Calculated properties

formula; system; method; remark; result
wet chemical oxidation of the Ga-N bond in GaN (cluster model GaCl2(H2O)-NH2) by aqueous Br2; 3 further explicit waters, etchant at 1 mol/L; PBE0-D3(BJ)/SMD//B3LYP-D4; "this method missed its lab check; includes the metal's uptake of water; the metal may hold too few waters"; "Gibbs energy change ΔG for forming the prereaction complex from the separated reactants at 25 °C 23.2 kJ/mol; G_rel of the product complex (25 °C, reference: infinitely separated reactants) 16.3 kJ/mol"
aqueous cleavage of the Si-O bond of Si(OH)2F-OSi(OH)3 (a cluster model of SiO2) by water (helped by NH4⁺); 3 extra explicit H2O, [etchant] = 1 M, associative pathway; ωB97M-V/C-PCM//B3LYP-D4; this method missed its lab check; "Gibbs energy change ΔG for forming the prereaction complex from the separated reactants at 25 °C 8.6 kJ/mol; G_rel of the 1st TS (forming Si–O bond, 25 °C, zero at separated reactants) 40.9 kJ/mol; Gibbs free energy at 25 °C of adduct intermediate Int1 referenced to the infinitely separated reactants 41.3 kJ/mol; Gibbs energy ΔG of transition state 2 (transfer of hydrogen) relative to the infinitely separated reactants at 25 °C 64.1 kJ/mol; G_rel of intermediate 2 (adduct, 25 °C, reference: reactants at infinite separation) 58.0 kJ/mol; Gibbs energy ΔG of transition state 3 (hydrogen transfer step) with respect to infinitely separated reactants at 25 °C 67.1 kJ/mol"
aqueous cleavage of the Si-Si bond of Si(SiH3)(PH2)(OH)-SiH3 (a cluster model of silicon with phosphorus) by HF; 3 extra explicit H2O, [etchant] = 1 M, associative pathway; DLPNO-CCSD(T)/CBS//B3LYP-D4 plus ωB97M-V/SMD solvation; this method missed its lab check; "Gibbs energy change ΔG for forming the prereaction complex from the separated reactants at 25 °C 26.9 kJ/mol; Gibbs free energy of the first transition state (Si-F bond formation and 2 H transfers) relative to the separated reactants at 25 °C 75.3 kJ/mol; G(adduct intermediate) − G(separated reactants) at 25 °C 57.0 kJ/mol; second transition-state free energy at 25 °C for silicon–silicon bond cleavage with 2 hydrogen transfers, referenced to infinitely separated reactants 104.8 kJ/mol; G_rel of the product complex (25 °C, reference: infinitely separated reactants) -87.3 kJ/mol"
cleavage of the Al–O bond by HF in water for the Al(OH)F(H2O)-OAl(OH)2(H2O) cluster model of Al2O3; extra explicit waters: 3, etchant: 1 M, path: new group binds to the metal first; LC-ωPBE-D3(BJ)/SMD//B3LYP-D4; "this method missed its lab check; includes the metal's uptake of water; the metal may hold too few waters; forms with a further bridge, which can be much lower, were left out"; "Gibbs energy change ΔG for forming the prereaction complex from the separated reactants at 25 °C -37.3 kJ/mol; Gibbs energy of activation for TS1 measured from the separated reactants (Al-F formation and H transfer, 25 °C) 21.6 kJ/mol; relative free energy of the pre-cleavage intermediate carrying a new non-aqua ligand on the metal (25 °C, sum of isolated reactants set to zero) -67.5 kJ/mol; ΔG of TS2 vs. separated reactants (Al–O cleavage, 25 °C) -16.3 kJ/mol; G_rel of the product complex (25 °C, reference: infinitely separated reactants) -52.9 kJ/mol"
aqueous cleavage of the Ti-N bond of Ti(OOH)(OH)2-NHTi(OH)3 (a cluster model of titanium nitride in peroxide) by HF; extra explicit waters: 3, etchant: 1 M, path: new group binds to the metal first; ωB97M-V/SMD//B3LYP-D4; "this method missed its lab check; includes the metal's uptake of water; the metal may hold too few waters; forms with a further bridge, which can be much lower, were left out"; "Gibbs energy change ΔG for forming the prereaction complex from the separated reactants at 25 °C 9.8 kJ/mol; Gibbs energy of activation for TS1 measured from the separated reactants (Ti-F formation and H transfer, 25 °C) 17.3 kJ/mol; relative free energy of the pre-cleavage intermediate carrying a new non-aqua ligand on the metal (25 °C, sum of isolated reactants set to zero) -39.0 kJ/mol; ΔG of TS2 vs. separated reactants (Ti–N cleavage, 25 °C) -5.8 kJ/mol; G_rel of the product complex (25 °C, reference: infinitely separated reactants) -72.1 kJ/mol"
Si-N bond breaking in silicon nitride (modeled by the cluster Si(NHSiH3)2F-NHSiH3) by an aqueous etchant of HF plus HCl; with 3 extra water molecules treated explicitly, 1 mol L⁻¹ preassembled etchant, via an associative pathway; PBE0-D3(BJ)/SMD//B3LYP-D4; this method missed its lab check; "Gibbs energy change ΔG for forming the prereaction complex from the separated reactants at 25 °C 16.8 kJ/mol; G_rel of the 1st TS (forming Si–F bond, 25 °C, zero at separated reactants) 32.7 kJ/mol; Gibbs free energy at 25 °C of adduct intermediate Int1 referenced to the infinitely separated reactants -9.4 kJ/mol; Gibbs energy ΔG of transition state 2 (transfer of hydrogen) relative to the infinitely separated reactants at 25 °C -9.1 kJ/mol; G_rel of intermediate 2 (adduct, 25 °C, reference: reactants at infinite separation) -19.6 kJ/mol; Gibbs free energy of TS3 (Si-O bond formation) relative to the separated reactants at 25 °C -0.9 kJ/mol"
aqueous cleavage of the Sb-O bond of Sb(OH)2-OSb(OH)2 (a cluster model of the native oxide of a III-V compound of Sb) by acid hydrolysis with H3O⁺; 3 extra explicit H2O, [etchant] = 1 M, associative pathway; PBE0-D3(BJ)/SMD//B3LYP-D4; "this method missed its lab check; probably too high, as the hydronium must stay beside the bond"; "Gibbs energy change ΔG for forming the prereaction complex from the separated reactants at 25 °C 8.9 kJ/mol; Gibbs free energy at 25 °C of adduct intermediate Int1 referenced to the infinitely separated reactants 6.6 kJ/mol; Gibbs energy ΔG of transition state 2 (transfer of hydrogen) relative to the infinitely separated reactants at 25 °C 16.8 kJ/mol; G_rel of intermediate 2 (adduct, 25 °C, reference: reactants at infinite separation) 16.3 kJ/mol; Gibbs energy ΔG of transition state 3 (hydrogen transfer step) with respect to infinitely separated reactants at 25 °C 10.1 kJ/mol; ΔG(INT3, adduct) vs. separated reactants at 25 °C 7.5 kJ/mol"
the aqueous cleavage of the Si-O bond of Si(OH)3-OGa(OH)2(H2O) (a cluster model of a silicate of Ga) by H3PO4; 3 further explicit waters, etchant at 1 mol/L, associative path; ωB97M-V/SMD//B3LYP-D4; "this method missed its lab check; includes the metal's uptake of water; the metal may hold too few waters; forms with a further bridge, which can be much lower, were left out"; "Gibbs energy change ΔG for forming the prereaction complex from the separated reactants at 25 °C -21.5 kJ/mol; Gibbs free energy of the first transition state (Si-O bond formation and 2 H transfers) relative to the separated reactants at 25 °C 44.4 kJ/mol; G(adduct intermediate) − G(separated reactants) at 25 °C 30.4 kJ/mol; G_rel of the product complex (25 °C, reference: infinitely separated reactants) -2.0 kJ/mol"
the aqueous cleavage of the Si-O bond of Si(NH2)2(OH)-OSiH3 (a cluster model of silicon oxynitride) by OH⁻; 3 further explicit waters, etchant at 1 mol/L, associative path; ωB97M-V/SMD//B3LYP-D4; this method missed its lab check; "Gibbs energy change ΔG for forming the prereaction complex from the separated reactants at 25 °C -7.1 kJ/mol; Gibbs energy of activation for TS1 measured from the separated reactants (Si-O formation and H transfer, 25 °C) 50.9 kJ/mol; G(adduct intermediate) − G(separated reactants) at 25 °C 15.3 kJ/mol; ΔG of TS2 vs. separated reactants (Si–O cleavage, 25 °C) 33.3 kJ/mol; G_rel of the product complex (25 °C, reference: infinitely separated reactants) 9.8 kJ/mol"
the aqueous cleavage of the Ge-Si bond of Ge(SiH3)(OH)2-SiH3 (a cluster model of SiGe) by HF2⁻; no further explicit waters, etchant at 1 mol/L, associative path; r2SCAN-D4/SMD//B3LYP-D4; "this method missed its lab check; with so few waters the separated reactants lie too high, so the etchant seems too reactive"; "Gibbs energy change ΔG for forming the prereaction complex from the separated reactants at 25 °C -4.3 kJ/mol; G_rel of the 1st TS (forming Ge–F bond, 25 °C, zero at separated reactants) 44.2 kJ/mol; Gibbs free energy at 25 °C of adduct intermediate Int1 referenced to the infinitely separated reactants 15.9 kJ/mol; ΔG of TS2 vs. separated reactants (Ge–Si cleavage, 25 °C) 113.4 kJ/mol; G(INT2) − G(separated reactants) at 25 °C (bond broken, new group on the center) 103.9 kJ/mol; G(TS3, 2 H transfers) − ΣG(isolated reactants) at 25 °C 96.7 kJ/mol"
the aqueous cleavage of the Si-O bond of Si(OH)3-OSn(OH)3 (a cluster model of a silicate of Sn) by H3PO4; 3 further explicit waters, etchant at 1 mol/L, associative path; LC-ωPBE-D3(BJ)/SMD//B3LYP-D4; "this method missed its lab check; includes the metal's uptake of water; the metal may hold too few waters; forms with a further bridge, which can be much lower, were left out"; "Gibbs energy change ΔG for forming the prereaction complex from the separated reactants at 25 °C -37.9 kJ/mol; G_rel of the 1st TS (forming Si–O bond, 25 °C, zero at separated reactants) -3.2 kJ/mol; Gibbs free energy at 25 °C of adduct intermediate Int1 referenced to the infinitely separated reactants -11.0 kJ/mol; Gibbs energy ΔG of transition state 2 (transfer of hydrogen) relative to the infinitely separated reactants at 25 °C -4.7 kJ/mol; G_rel of intermediate 2 (adduct, 25 °C, reference: reactants at infinite separation) -6.5 kJ/mol; ΔG(INT3, adduct) vs. separated reactants at 25 °C 11.1 kJ/mol"
NH3-aided aqueous reaction of water with the SiO2 model cluster Si(OH)2F-OSiH3 that breaks the Si–O bond; 3 extra explicit H2O, [etchant] = 1 M, associative pathway; r2SCAN-D4/SMD//B3LYP-D4; this method missed its lab check; "Gibbs energy change ΔG for forming the prereaction complex from the separated reactants at 25 °C -0.2 kJ/mol; Gibbs energy of activation for TS1 measured from the separated reactants (Si-O formation and H transfer, 25 °C) 34.3 kJ/mol; G(adduct intermediate) − G(separated reactants) at 25 °C 2.1 kJ/mol; ΔG of TS2 vs. separated reactants (Si–O cleavage, 25 °C) 33.7 kJ/mol; G_rel of the product complex (25 °C, reference: infinitely separated reactants) -2.7 kJ/mol"
aqueous-phase Si–O bond-breaking reaction between H2SO4 and Si(OH)3-OH; with 3 extra water molecules treated explicitly, 1 mol L⁻¹ preassembled etchant, via an associative pathway; PBE0-D3(BJ)/SMD//B3LYP-D4; this method missed its lab check; "Gibbs energy change ΔG for forming the prereaction complex from the separated reactants at 25 °C 8.9 kJ/mol; Gibbs free energy of the first transition state (Si-O bond formation and 2 H transfers) relative to the separated reactants at 25 °C 50.8 kJ/mol; Gibbs free energy at 25 °C of adduct intermediate Int1 referenced to the infinitely separated reactants 44.2 kJ/mol; G_rel of intermediate 2 (adduct, 25 °C, reference: reactants at infinite separation) 45.7 kJ/mol; ΔG of TS2 vs. separated reactants (Si–O cleavage, 25 °C) 49.8 kJ/mol; G_rel of the product complex (25 °C, reference: infinitely separated reactants) 16.2 kJ/mol"
aqueous cleavage of the Si-O bond of Si(CH=CH2)(OH)2-OSiH3 (a cluster model of a low-k film or a silane's monolayer) by HF2⁻; 3 extra explicit H2O, [etchant] = 1 M, associative pathway; PBE0-D3(BJ)/SMD//B3LYP-D4; this method missed its lab check; "Gibbs energy change ΔG for forming the prereaction complex from the separated reactants at 25 °C 9.0 kJ/mol; G_rel of the 1st TS (forming Si–F bond, 25 °C, zero at separated reactants) 53.5 kJ/mol; G(adduct intermediate) − G(separated reactants) at 25 °C 41.6 kJ/mol; relative Gibbs energy of TS2 (Si-O cleavage and H transfer, 25 °C, separated reactants = 0) 50.9 kJ/mol; G_rel of the product complex (25 °C, reference: infinitely separated reactants) 10.1 kJ/mol"
HF-induced splitting of Ga(OH)2(H2O)-NHGa(OH)2(H2O) (GaN model cluster) at its Ga–N bond with H3O⁺ as co-reactant under aqueous conditions; 3 additional explicit water molecules, 1 M preassociated etchant, incoming ligand binds to the metal first; r2SCAN-D4/SMD//B3LYP-D4; "this method missed its lab check; includes the metal's uptake of water; the metal may hold too few waters; forms with a further bridge, which can be much lower, were left out"; "Gibbs energy change ΔG for forming the prereaction complex from the separated reactants at 25 °C -38.0 kJ/mol; G_rel of the 1st TS (forming Ga–F bond, 25 °C, zero at separated reactants) -12.7 kJ/mol; relative free energy of the pre-cleavage intermediate carrying a new non-aqua ligand on the metal (25 °C, sum of isolated reactants set to zero) -64.1 kJ/mol; ΔG of TS2 vs. separated reactants (Ga–N cleavage, 25 °C) 13.4 kJ/mol; G_rel of the product complex (25 °C, reference: infinitely separated reactants) -74.1 kJ/mol"
aqueous cleavage of the Si-O bond of C8H24O4Si4 (SMILES C[Si]1(C)O[Si](C)(C)O[Si:1](C)(C)[O:2][Si](C)(C)O1, between its mapped atoms) by acid hydrolysis with H3O⁺; 3 extra explicit H2O, [etchant] = 1 M, associative pathway; PBE0-D3(BJ)/SMD//B3LYP-D4; "this method missed its lab check; probably too high, as the hydronium must stay beside the bond"; "Gibbs energy change ΔG for forming the prereaction complex from the separated reactants at 25 °C 18.8 kJ/mol; G(adduct intermediate) − G(separated reactants) at 25 °C 91.6 kJ/mol; relative Gibbs energy of TS2 (Si-O cleavage and H transfer, 25 °C, separated reactants = 0) 99.0 kJ/mol; G_rel of the product complex (25 °C, reference: infinitely separated reactants) 36.9 kJ/mol"
aqueous cleavage of the Si-Si bond of SiH2(OH)-SiH2CH3 (a cluster model of carbon-doped silicon) by HF; 3 extra explicit H2O, [etchant] = 1 M, associative pathway; DLPNO-CCSD(T)/CBS//B3LYP-D4 plus ωB97M-V/SMD solvation; this method missed its lab check; "Gibbs energy change ΔG for forming the prereaction complex from the separated reactants at 25 °C 24.3 kJ/mol; G(adduct intermediate) − G(separated reactants) at 25 °C 76.9 kJ/mol; relative Gibbs free energy of transition state 2 at 25 °C (Si–Si bond cleavage and H transfer, separated reactants taken as zero) 114.9 kJ/mol; G_rel of the product complex (25 °C, reference: infinitely separated reactants) -102.3 kJ/mol"
oxidation of the Ge–Si bond in the SiGe cluster model Ge(GeH3)(SiH3)(OH)-SiH3 by HO2⁻ in water; explicit solvation by 3 extra waters, 1 molar etchant, oxidation in more than one elementary step; ωB97M-V/C-PCM//B3LYP-D4; this method missed its lab check; "Gibbs energy change ΔG for forming the prereaction complex from the separated reactants at 25 °C 5.9 kJ/mol; G_rel of the 1st TS (forming Si–O bond, 25 °C, zero at separated reactants) 25.4 kJ/mol; Gibbs free energy of the first intermediate (bond intact) relative to the separated reactants at 25 °C -4.2 kJ/mol; ΔG of TS2 vs. separated reactants (Ge–Si cleavage, 25 °C) 11.8 kJ/mol; G_rel of Int2 (bond cleaved without replacement, T = 25 °C, isolated reactants as zero) -26.6 kJ/mol; Gibbs energy of the third transition state relative to the separated reactants (Ge-O forms and O-O breaks, 25 °C) 19.0 kJ/mol"
H3PO4-aided aqueous reaction of water with the SiCN model cluster Si(OH)3-N(CH3)2 that breaks the Si–N bond; 3 extra explicit H2O, [etchant] = 1 M, associative pathway; ωB97M-V/C-PCM//B3LYP-D4; this method missed its lab check; "Gibbs energy change ΔG for forming the prereaction complex from the separated reactants at 25 °C -21.8 kJ/mol; G_rel of the 1st TS (forming Si–O bond, 25 °C, zero at separated reactants) -9.8 kJ/mol; Gibbs free energy at 25 °C of adduct intermediate Int1 referenced to the infinitely separated reactants -5.0 kJ/mol; G_rel of intermediate 2 (adduct, 25 °C, reference: reactants at infinite separation) -12.1 kJ/mol; G_rel of the 3rd TS (Si–N bond scission with H transfer, T = 25 °C, zero at isolated reactants) -1.5 kJ/mol; G_rel of the product complex (25 °C, reference: infinitely separated reactants) -99.5 kJ/mol"
Ti–O bond cleavage in Ti(OH)3-OTi(OH)3 (a cluster model of TiO2) by Cl⁻ in aqueous solution; extra explicit waters: 3, etchant: 1 M, path: new group binds to the metal first; LC-ωPBE-D3(BJ)/SMD//B3LYP-D4; "this method missed its lab check; includes the metal's uptake of water; the metal may hold too few waters; forms with a further bridge, which can be much lower, were left out"; "Gibbs energy change ΔG for forming the prereaction complex from the separated reactants at 25 °C -0.8 kJ/mol; G_rel of the 1st TS (forming Ti–Cl bond, 25 °C, zero at separated reactants) 52.1 kJ/mol; relative free energy of the pre-cleavage intermediate carrying a new non-aqua ligand on the metal (25 °C, sum of isolated reactants set to zero) 29.8 kJ/mol; ΔG of TS2 vs. separated reactants (Ti–O cleavage, 25 °C) 55.1 kJ/mol; G_rel of the product complex (25 °C, reference: infinitely separated reactants) 40.6 kJ/mol"
the aqueous cleavage of the Si-N bond of Si(OH)3-N(CH3)2 (a cluster model of SiCN) by HF; 3 further explicit waters, etchant at 1 mol/L, associative path; LC-ωPBE-D3(BJ)/SMD//B3LYP-D4; this method missed its lab check; "Gibbs energy change ΔG for forming the prereaction complex from the separated reactants at 25 °C -17.2 kJ/mol; G_rel of the 1st TS (forming Si–F bond, 25 °C, zero at separated reactants) -2.9 kJ/mol; G(adduct intermediate) − G(separated reactants) at 25 °C -51.6 kJ/mol; relative Gibbs energy of TS2 (Si-N cleavage and H transfer, 25 °C, separated reactants = 0) -29.6 kJ/mol; G_rel of the product complex (25 °C, reference: infinitely separated reactants) -72.5 kJ/mol"
the aqueous cleavage of the In-O bond of InF2(H2O)-OIn(OH)2(H2O) (a cluster model of In2O3) by HCl; 3 further explicit waters, etchant at 1 mol/L, its parts already together, a path on which the metal first binds the new group; PBE0-D3(BJ)/SMD//B3LYP-D4; "this method missed its lab check; includes the metal's uptake of water; the metal may hold too few waters; forms with a further bridge, which can be much lower, were left out"; "Gibbs energy change ΔG for forming the prereaction complex from the separated reactants at 25 °C -96.2 kJ/mol; G_rel of the 1st TS (forming In–Cl bond, 25 °C, zero at separated reactants) -53.5 kJ/mol; relative free energy of the pre-cleavage intermediate carrying a new non-aqua ligand on the metal (25 °C, sum of isolated reactants set to zero) -105.9 kJ/mol; ΔG of TS2 vs. separated reactants (In–O cleavage, 25 °C) -62.7 kJ/mol; G_rel of the product complex (25 °C, reference: infinitely separated reactants) -81.3 kJ/mol"
breaking of the silicon-silicon bond in SiH2F-SiH3 (a molecular model of silicon) by liquid water; associative pathway in pure water, 3 extra explicit H2O; ωB97M-V/C-PCM//B3LYP-D4; this method missed its lab check; "Gibbs energy change ΔG for forming the prereaction complex from the separated reactants at 25 °C 16.5 kJ/mol; Gibbs free energy at 25 °C of adduct intermediate Int1 referenced to the infinitely separated reactants 77.5 kJ/mol; G(INT2) − G(separated reactants) at 25 °C (bond broken, new group on the center) 92.0 kJ/mol; G(TS3, 3 H transfers) − ΣG(isolated reactants) at 25 °C 92.2 kJ/mol; G_rel of the product complex (25 °C, reference: infinitely separated reactants) -93.9 kJ/mol"
Ga–As bond scission in Ga(OH)2(H2O)-AsH2, a molecular model of GaAs, via acidic hydrolysis with H3O⁺ in water; 3 extra explicit H2O, [etchant] = 1 M, hydrolysis pathway; DLPNO-CCSD(T)/CBS//B3LYP-D4 plus ωB97M-V/SMD solvation; "this method missed its lab check; includes the metal's uptake of water; the metal may hold too few waters"; "Gibbs energy change ΔG for forming the prereaction complex from the separated reactants at 25 °C -6.9 kJ/mol; G_rel of the first TS (H transfer) at 25 °C, referenced to the free reactants 71.8 kJ/mol; Gibbs free energy of the intermediate (bond intact, no new ligand other than water on the metal) relative to the separated reactants at 25 °C 21.7 kJ/mol; G_rel of the product complex (25 °C, reference: infinitely separated reactants) 10.4 kJ/mol"
aqueous cleavage of the Hf-O bond of Hf(OH)3-OAl(OH)2(H2O) (a cluster model of doped or mixed HfO2) by H2O2 (keeping its O-O bond); extra explicit waters: 3, etchant: 1 M, path: new group binds to the metal first; ωB97M-V/SMD//B3LYP-D4; "this method missed its lab check; includes the metal's uptake of water; the metal may hold too few waters; forms with a further bridge, which can be much lower, were left out"; "Gibbs energy change ΔG for forming the prereaction complex from the separated reactants at 25 °C -81.3 kJ/mol; G_rel of the 1st TS (forming Hf–O bond, 25 °C, zero at separated reactants) -31.8 kJ/mol; ΔG of the first intermediate (bond unbroken, new non-aqua ligand on the metal) vs. separated reactants at 25 °C -66.5 kJ/mol; Gibbs energy ΔG of transition state 2 (transfer of hydrogen) relative to the infinitely separated reactants at 25 °C -56.1 kJ/mol; relative Gibbs energy ΔG of INT2 (bond uncleaved, incoming non-water group bound to the metal, 25 °C, separated reactants as zero) -89.0 kJ/mol; ΔG of TS3 vs. separated reactants (Hf-O bond forming, 3 H transfers, 25 °C) -56.2 kJ/mol"
the aqueous cleavage of the Si-Si bond of SiF-Si across the dimer of a nine-atom cage cut from Si(100) and capped with H (a cluster model of silicon) by F⁻; 3 further explicit waters, etchant at 1 mol/L, associative path; ωB97M-V/SMD//B3LYP-D4; this method missed its lab check; "Gibbs energy change ΔG for forming the prereaction complex from the separated reactants at 25 °C 33.3 kJ/mol; Gibbs free energy at 25 °C of adduct intermediate Int1 referenced to the infinitely separated reactants 18.0 kJ/mol; G(INT2) − G(separated reactants) at 25 °C (bond broken, new group on the center) 26.5 kJ/mol; relative Gibbs energy of IM3 at 25 °C (bond broken, new group bound to the center, separated reactants = 0) 25.6 kJ/mol; ΔG(isolated reactants → H-transfer TS4) at 25 °C 40.2 kJ/mol; G_rel of the product complex (25 °C, reference: infinitely separated reactants) -94.3 kJ/mol"
cleavage of the Si–O bond by HCl in water for the Si(OH)2F-OSiH3 cluster model of SiO2; reactants plus 3 explicit H2O, preformed etchant complex conc. 1 M, direct non-adduct route; DLPNO-CCSD(T)/CBS//B3LYP-D4 plus ωB97M-V/SMD solvation; this method missed its lab check; "Gibbs energy change ΔG for forming the prereaction complex from the separated reactants at 25 °C 15.6 kJ/mol; ΔG‡ relative to separated reactants (Si–Cl forming, Si–O breaking, 2 H transfers, 25 °C) 86.4 kJ/mol; G_rel of the product complex (25 °C, reference: infinitely separated reactants) 56.5 kJ/mol"
Al–N bond cleavage in Al(OH)2(H2O)-NHAl(OH)2(H2O) (AlN cluster model) by HO2⁻ in aqueous solution with the anion's O–O bond left intact; extra explicit waters: 3, etchant: 1 M, path: new group binds to the metal first; ωB97M-V/SMD//B3LYP-D4; "this method missed its lab check; includes the metal's uptake of water; the metal may hold too few waters; forms with a further bridge, which can be much lower, were left out"; "Gibbs energy change ΔG for forming the prereaction complex from the separated reactants at 25 °C -57.7 kJ/mol; Gibbs free energy of the first transition state (Al-O bond formation and 2 H transfers) relative to the separated reactants at 25 °C -2.2 kJ/mol; relative free energy of the pre-cleavage intermediate carrying a new non-aqua ligand on the metal (25 °C, sum of isolated reactants set to zero) -48.0 kJ/mol; ΔG of TS2 vs. separated reactants (Al–N cleavage, 25 °C) 7.6 kJ/mol; G_rel of the product complex (25 °C, reference: infinitely separated reactants) -79.9 kJ/mol"
the aqueous cleavage of the In-N bond of In(OH)F(H2O)-NHIn(OH)2(H2O) (a cluster model of InN) by OH⁻; 3 further explicit waters, etchant at 1 mol/L, hydrolysis; PBE0-D3(BJ)/SMD//B3LYP-D4; "this method missed its lab check; includes the metal's uptake of water; the metal may hold too few waters; forms with a further bridge, which can be much lower, were left out"; "Gibbs energy change ΔG for forming the prereaction complex from the separated reactants at 25 °C -44.1 kJ/mol; Gibbs energy of activation Δ‡G from separated reactants (indium–nitrogen bond cleavage, T = 25 °C) 14.2 kJ/mol; G_rel of the product complex (25 °C, reference: infinitely separated reactants) -32.0 kJ/mol"
aqueous Si–N bond cleavage by HF and H3O⁺ at a SiF-NH corner site of the Si4(NH)6 cage model of silicon nitride (other corners H-terminated); with 3 extra water molecules treated explicitly, 1 mol L⁻¹ preassembled etchant, via an associative pathway; ωB97M-V/SMD//B3LYP-D4; this method missed its lab check; "Gibbs energy change ΔG for forming the prereaction complex from the separated reactants at 25 °C -16.7 kJ/mol; Gibbs free energy of the first transition state (Si-F bond formation and 2 H transfers) relative to the separated reactants at 25 °C -4.9 kJ/mol; G(adduct intermediate) − G(separated reactants) at 25 °C -87.3 kJ/mol; G_rel of the product complex (25 °C, reference: infinitely separated reactants) -166.6 kJ/mol"
aqueous cleavage of the Ge-Ge bond of Ge(GeH3)(OH)2-GeH3 (a cluster model of germanium) by water (helped by ethylenediamine); 3 extra explicit H2O, [etchant] = 1 M, associative pathway; r2SCAN-D4/SMD//B3LYP-D4; this method missed its lab check; "Gibbs energy change ΔG for forming the prereaction complex from the separated reactants at 25 °C 9.7 kJ/mol; Gibbs free energy at 25 °C of adduct intermediate Int1 referenced to the infinitely separated reactants 44.6 kJ/mol; Gibbs free energy ΔG at 25 °C of the second transition state, in which the Ge–Ge bond breaks, referenced to infinitely separated reactants 74.1 kJ/mol; G(INT2) − G(separated reactants) at 25 °C (bond broken, new group on the center) 56.4 kJ/mol; Gibbs energy ΔG of transition state 3 (hydrogen transfer step) with respect to infinitely separated reactants at 25 °C 69.3 kJ/mol; G_rel of the product complex (25 °C, reference: infinitely separated reactants) 2.9 kJ/mol"
H3PO4-induced splitting of Si(OH)3-OSiH3 (SiO2 model cluster) at its Si–O bond with H3O⁺ as co-reactant under aqueous conditions; with 3 extra water molecules treated explicitly, 1 mol L⁻¹ preassembled etchant, via an associative pathway; PBE0-D3(BJ)/SMD//B3LYP-D4; this method missed its lab check; "Gibbs energy change ΔG for forming the prereaction complex from the separated reactants at 25 °C 4.7 kJ/mol; Gibbs free energy of the first transition state (Si-O bond formation and 2 H transfers) relative to the separated reactants at 25 °C 61.1 kJ/mol; Gibbs free energy at 25 °C of adduct intermediate Int1 referenced to the infinitely separated reactants 46.5 kJ/mol; Gibbs energy ΔG of transition state 2 (transfer of hydrogen) relative to the infinitely separated reactants at 25 °C 66.8 kJ/mol; G_rel of intermediate 2 (adduct, 25 °C, reference: reactants at infinite separation) 59.4 kJ/mol; G_rel of the 3rd TS (Si–O bond scission with H transfer, T = 25 °C, zero at isolated reactants) 63.5 kJ/mol"